First-principles data

a-In–Ga–Zn–O with cation ratio In:Ga:Zn = 3:2:1, O atom (bonded to 3 In and 1 Zn; 3.96 Å from the defect) at interstitial H (charge +1; as a hydroxyl; nearest metals Ga at 2.3 Å, Zn at 2.5 Å, Ga at 2.7 Å, In at 2.7 Å and Ga at 3.0 Å) | HSE06 on r2SCAN geometries (remark: such values missed their lab check; a learned potential made the glass) | ¹⁷O quadrupolar coupling constant C_Q -2.49 MHz
a-In–Ga–Zn–O with cation ratio In:Ga:Zn = 1:4:1, O atom (bonded to 3 Ga and 1 Zn; to 2 Ga and 1 Zn without the defect; 2.30 Å from the defect) at an O vacancy holding one H (charge -1; as H on metal; the missing O was bonded to 1 In and 2 Ga; nearest metals In at 1.8 Å, Ga at 1.8 Å, Ga at 2.4 Å, Ga at 3.2 Å and Ga at 3.3 Å) | DFT (r2SCAN) (remark: such values missed their lab check; a learned potential made the glass; metals trap two of the electrons, and in HSE06 such forms are almost never as stable as charge +1) | ¹⁷O quadrupolar coupling constant C_Q -3.08 MHz | η_Q 0.36